[DFT-PBEsol] MoSi2 [#139], Cr at the Si position (Cr_Si) (remark: not checked against measurements): defect formation energy relative to the lowest-energy Cr site at the Mo-rich limit where a native defect becomes spontaneous = 0.00 eV, defect formation energy relative to the lowest-energy Cr site at the Si-rich limit where a native defect becomes spontaneous = 6.97 eV, ΔEf relative to the most stable Cr site (midpoint chemical potentials) = 2.65 eV
[DFT-PBEsol] RuAl [Pm-3m], Cr on Ru's site (remark: not checked against measurements): defect formation energy relative to the lowest-energy Cr site at the Ru-rich limit where a native defect becomes spontaneous = 2.03 eV, defect formation energy relative to the lowest-energy Cr site at the Al-rich limit where a native defect becomes spontaneous = 0.00 eV, ΔEf relative to the most stable Cr site (midpoint chemical potentials) = 0.89 eV